DFT results

When a surface Hf atom (bonded to 4 F and O, and to 2 N of the adsorbate; 0.3 Å above the adsorbate-free surface's top heavy atom) beside intact adsorbed Sn(NMe2)4 on fluorinated (-111) surface of monoclinic HfO2 with 18.3 F atoms per nm² (adsorbate coverage of 0.76 per nm²) is calculated with r²SCAN ΔSCF on r²SCAN+rVV10 geometries (remark: its lab check passed, but had no case like this; the surface is metastable, as it has a lower form; its calibration, in a metal, may not carry over; a bond of the surface opens; less sure, as electrons probably drifted into a level that the hole pulls down; less sure for a transition metal in a compound), the BE(Hf 4f7/2) relative to E_vac of the surface prior to adsorption (single-line experimental calibration) is 24.61 eV.